First-principles data

r2SCAN+rVV10 run on rutile TiO2 with 1 Ti replaced by Dy and 1 by Ta in a supercell of 16 formula units, most stable configuration found, cell and ions fully relaxed, Cm symmetry (remark: not checked against measurements; the rutile cell can't hold a distortion that may lower it) finished: largest oxygen shift from the ideal position = 0.34 Å